DFT (r2SCAN) run on LuSbO4 [#15] finished: crystal density = 8.34 g/cm³, decomposition energy (negative if stable) = 43 meV atom⁻¹, crystal binding energy relative to isolated atoms = 5.60 eV/atom
DFT (r2SCAN) run on K2NaVO4 [#12] finished: crystal density = 2.80 g/cm³, decomposition energy (negative if stable) = -24 meV atom⁻¹, crystal binding energy relative to isolated atoms = 4.73 eV/atom
r2SCAN+U run on Cs5Co2O6(O2) [#12] finished: crystal density = 4.38 g/cm³, decomposition energy (negative if stable) = 43 meV atom⁻¹
DFT (r2SCAN) run on TmCuTeS [P21/c] finished: crystal density = 7.69 g/cm³, decomposition energy (negative if stable) = 70 meV atom⁻¹
DFT (PBE) run on Mn3Cu3GeAs2 [#189] finished: crystal density = 7.34 g/cm³, decomposition energy (negative if stable) = 126 meV atom⁻¹, crystal binding energy relative to isolated atoms = 3.56 eV/atom, Fermi-level density of states = 0.35 per eV per atom
DFT (PBE) run on Mo5Si3C [P63/mcm] finished: crystal density = 7.91 g/cm³, decomposition energy (negative if stable) = 35 meV atom⁻¹, crystal binding energy relative to isolated atoms = 6.22 eV/atom, Fermi-level density of states = 0.54 per eV per atom
DFT (r2SCAN) run on Sr4FeSe5 [#129] finished: crystal density = 4.49 g/cm³, decomposition energy (negative if stable) = 61 meV atom⁻¹, crystal binding energy relative to isolated atoms = 4.37 eV/atom
r2SCAN+rVV10 run on RaTiS3 [#20] finished: crystal density = 5.17 g/cm³, crystal binding energy relative to isolated atoms = 5.13 eV/atom